Simulation summary

## homogeneous gas-phase protolytic reaction between Si(CH3)4 and HBr producing SiBr(CH3)3 and CH4
transition-state theory with Eckart tunneling on ωB97M-V//ωB97X-D3(BJ) results
remark: this method missed its lab check on rates
log10(k∞/k_coll) at 100 °C: -22.6
log10(k∞/k_coll) at 200 °C: -18.6
log10(k∞/k_coll) at 300 °C: -15.9
log10(k∞/k_coll) at 400 °C: -14.0

## homogeneous gas-phase protolytic reaction between BI2CH3 and HI producing BI3 and CH4
transition-state theory with Eckart tunneling on ωB97M-V//ωB97X-D3(BJ) results
remark: this method missed its lab check on rates
log10(k∞/k_coll) at 100 °C: -21.5
log10(k∞/k_coll) at 200 °C: -18.0
log10(k∞/k_coll) at 300 °C: -15.6
log10(k∞/k_coll) at 400 °C: -14.0

## gas-phase reaction MoCp2 + Si(OOH)(OSiH3)3 → MoH(OOSi(OSiH3)3)Cp2, second reactant: a molecular model of a hydroperoxide; surface modeled: silica
transition-state theory with Eckart tunneling on ωB97M-V//ωB97X-D3(BJ) results
remark: not checked against measurements; needs a change of spin, so may be far slower; another path, which needs no crossing of spins, may set the rate
log10 of the per-collision reaction probability for the singlet pathway at 100 °C in the high-pressure limit: -10.9
log10 of the per-collision reaction probability for the singlet pathway at 200 °C in the high-pressure limit: -10.4
log10 of the per-collision reaction probability for the singlet pathway at 300 °C in the high-pressure limit: -10.0
log10 of the per-collision reaction probability for the singlet pathway at 400 °C in the high-pressure limit: -9.7

## MoBr3 + SiBrCl3 abstraction channel of the gas-phase MoBr4 + SiCl3 reaction
transition-state theory with Eckart tunneling on ωB97M-V//ωB97X-D3(BJ) results
remark: not checked against measurements; overstated, as the saddle lies below the reactants
log10(k∞/k_coll) at 100 °C: -1.7
log10(k∞/k_coll) at 200 °C: -2.6
log10(k∞/k_coll) at 300 °C: -3.2
log10(k∞/k_coll) at 400 °C: -3.6

## gas-phase reaction HfCpCl3 + Si(NH2)(OSiH3)3 → Hf(NHSi(OSiH3)3)CpCl2 + HCl, second reactant: a molecular model of an amino group on oxide; surface modeled: silicon oxynitride
transition-state theory with Eckart tunneling on ωB97M-V//ωB97X-D3(BJ) results
remark: not checked against measurements; another of the model's groups binds in the highest saddle, which may lie too low
log10(k∞/k_coll) at 100 °C: -13.9
log10(k∞/k_coll) at 200 °C: -13.0
log10(k∞/k_coll) at 300 °C: -12.3
log10(k∞/k_coll) at 400 °C: -11.9

## the gas-phase reaction MoCp2 + SiH(OSiH3)3 → MoH(Si(OSiH3)3)Cp2, second reactant: a molecular model of a hydride; surface modeled: silica
transition-state theory with Eckart tunneling on ωB97M-V//ωB97X-D3(BJ) results
remark: not checked against measurements; spin-contaminated; needs a change of spin, so may be far slower; another path, which needs no crossing of spins, may set the rate
log10 of the per-collision reaction probability for the singlet pathway at 100 °C in the high-pressure limit: -8.5
log10 of the per-collision reaction probability for the singlet pathway at 200 °C in the high-pressure limit: -8.0
log10 of the per-collision reaction probability for the singlet pathway at 300 °C in the high-pressure limit: -7.6
log10 of the per-collision reaction probability for the singlet pathway at 400 °C in the high-pressure limit: -7.3

## the gas-phase ligand exchange Pt(acac)2 + Al(CH3)2Cl → Pt(acac)Cl + Al(acac)(CH3)2, acac: acetylacetonate
transition-state theory with Eckart tunneling on ωB97M-V//ωB97X-D3(BJ) results
remark: not checked against measurements; overstated, as the saddle lies below the reactants; the pair may be trapped as a complex
log10(k∞/k_coll) at 100 °C: -4.1
log10(k∞/k_coll) at 200 °C: -4.5
log10(k∞/k_coll) at 300 °C: -4.8
log10(k∞/k_coll) at 400 °C: -4.9

## gas-phase reaction WF6 + SiCl(OSiH3)3 → WClF5 + SiF(OSiH3)3, second reactant: a molecular model of a chloride; surface modeled: silica
transition-state theory with Eckart tunneling on ωB97M-V//ωB97X-D3(BJ) results
remark: not checked against measurements
log10(k∞/k_coll) at 100 °C: -23.5
log10(k∞/k_coll) at 200 °C: -19.9
log10(k∞/k_coll) at 300 °C: -17.5
log10(k∞/k_coll) at 400 °C: -15.8